Calculated properties

Formula & Case & Theory & Remark & ¹¹⁵In NQCC (C_Q) [MHz] \\
\hline
amorphous InGaZnO$_{4}$ & In atom (bonded to 5 O at 2.06 to 2.28 Å), melt-quench model no. 1, without defects & LAK on r2SCAN geometries & such values missed their lab check, which had only other elements; a learned potential made the glass & -172 \\